Computed values

gallium nitride (GaN), Cd(Ga)–Sc(Ga) pair, 0 charge state, S = 1/2, symmetry close to Cs
functional: PBEsol on HSE06 geometries
integrated spin density summed over all Cd sites: 0.04 electrons
integrated spin density summed over all Ga sites: 0.00 electrons
integrated spin density summed over all N sites: 0.95 electrons
integrated spin density summed over all Sc sites: 0.01 electrons